Computed values

| Compound | Space group | Case | Theory | Remark | γ_surf [J/m^2] |
|---|---|---|---|---|---|
| Ga₅Mg | C2/m | (110) surface, 11.0 Å film | GGA-PBEsol | - | 0.67 |
| WNb₂Si₂ | P4/mbm | (101) surface, 9.3 Å film | PET-OMat-S (machine-learned potential) | - | 2.21 |
| orthorhombic antiperovskite Ba₃GeO | - | (100) surface, 15.1 Å film | GGA-PBEsol | - | 0.45 |
| NiW₂P₃ | C2/m | (100) surface, 6.1 Å film | r2SCAN+SOC | - | 2.41 |
| Ag₃Pt₂ | I4/mmm | (101) surface, 8.3 Å film | r²SCAN | - | 1.31 |
| beta-CrRbCl₃ | - | (100) surface, 18.0 Å film | AM05 | not the ground state; doubtful: it includes the strain energy of another functional's geometry | 0.14 |
| PdBaSi₃ | I4mm | (100) surface, 6.6 Å film | HSE | doubtful: it includes the strain energy of another functional's geometry | 0.83 |
| Co₃RhRu₂ | P3m1 | (11-20) surface, 6.6 Å film | r²SCAN | doubtful | 2.61 |
| K2NiO2 | I4/mmm | (110) surface, 5.5 Å film | HSE | - | 0.18 |
| RuBaP | P4/nmm | (100) surface, 4.0 Å film | PET-MAD-S 1.6 (machine-learned potential) | - | 0.97 |
| Nb4CrSi3 | I4/mcm | (101) surface, 6.6 Å film | r²SCAN | doubtful | 2.24 |
| RuV₈ | I4/mmm | (101) surface, 5.6 Å film | PET-OMat-S (machine-learned potential) | - | 2.77 |
| Ag₂Ca₃Ba₂ | C2/m | (001) surface, 8.8 Å film | HSE12s | doubtful: it includes the strain energy of another functional's geometry | 0.46 |
| Sn₂Ni₃Zr₂ | R3m | (11-20) surface, 10.9 Å film | PET-OMat-S (machine-learned potential) | - | 1.49 |
| Al₂Mo₃Ti₃ | R32 | (10-10) surface, 4.1 Å film | HSE | doubtful: it includes the strain energy of another functional's geometry | 2.19 |
| SnNi₂Zr | P6₃/mmc | (10-10) surface, 7.3 Å film | GGA-PBEsol | - | 2.29 |